Simulation summary

Calculations on WHf<sub>5</sub>Cr<sub>2</sub>N<sub>8</sub> in Cm with PBEsol (remark: not the ground state) yield a mean density of states in a window of roughly ±0.4 eV centred on E<sub>F</sub> of 0.414 states/eV per atom, a spin polarization P close to the Fermi level of -12.42 % and a largest on-site spin moment of 0.848 μ_B.

Calculations on HfNbSi2O8 in P2 (-1.2% uniaxial strain along [100]) with r²SCAN (remark: doubtful: the average over energy may be far from the value at the Fermi level itself, and can even change the other way) yield a mean density of states in a window of roughly ±0.4 eV centred on E<sub>F</sub> of 0.310 states/eV per atom.

With r²SCAN+rVV10, we obtain for InGaSe<sub>2</sub> in P4/ncc a mean density of states in a window of roughly ±0.4 eV centred on E<sub>F</sub> of 0.115 states/eV per atom.

With PBE, we obtain for hexagonal Mo3ReS8 in P-6m2, no. 187 a mean density of states in a window of roughly ±0.4 eV centred on E<sub>F</sub> of 0.269 states/eV per atom.

Calculations on Pa<sub>3</sub>Sb<sub>4</sub> in I-43d (under uniaxial strain of +1% in the [110] direction, other dimensions fixed) with PBEsol yield a mean density of states in a window of roughly ±0.4 eV centred on E<sub>F</sub> of 2.205 states/eV per atom, an E<sub>strain</sub> of 1.418 meV atom⁻¹ and a longitudinal stress in uniaxial tension (+) or compression (−) of 1.557 GPa.

Calculations on BaMo<sub>6</sub>S<sub>8</sub> Chevrel phase (under biaxial strain of -0.8% in the (0001) plane) with PBEsol (remark: doubtful) yield a mean density of states in a window of roughly ±0.4 eV centred on E<sub>F</sub> of 0.468 states/eV per atom.

With PBEsol, we obtain for Fe<sub>3</sub>Al<sub>3</sub>Se<sub>4</sub>O<sub>4</sub> in R3m a mean density of states in a window of roughly ±0.4 eV centred on E<sub>F</sub> of 0.408 states/eV per atom, a spin polarization P close to the Fermi level of -21.27 % and a largest on-site spin moment of 2.890 μ_B.

Calculations on skutterudite LaOs<sub>4</sub>P<sub>12</sub> with PBE (remark: doubtful) yield a mean density of states in a window of roughly ±0.4 eV centred on E<sub>F</sub> of 0.233 states/eV per atom.

With PBEsol, we obtain for HfNbV<sub>2</sub>O<sub>8</sub> in P2 a mean density of states in a window of roughly ±0.4 eV centred on E<sub>F</sub> of 0.442 states/eV per atom, a spin polarization P close to the Fermi level of 95.20 % and a largest on-site spin moment of 1.461 μ_B.

With PW91, we obtain for Ni<sub>5</sub>Ge<sub>3</sub> in C2/c a mean density of states in a window of roughly ±0.4 eV centred on E<sub>F</sub> of 0.571 states/eV per atom.

Calculations on Zr<sub>4</sub>GeSb<sub>7</sub> in Pm (under biaxial strain of +1.6% in the (001) plane) with LDA yield a mean density of states in a window of roughly ±0.4 eV centred on E<sub>F</sub> of 0.331 states/eV per atom.

With PBE, we obtain for NbSiC2 in P3m1 (-0.8% biaxial strain in the (0001) plane) a mean density of states in a window of roughly ±0.4 eV centred on E<sub>F</sub> of 0.376 states/eV per atom, an E<sub>strain</sub> of 1.933 meV atom⁻¹ and an average in-plane normal stress (+ tensile, − compressive) of -3.026 GPa.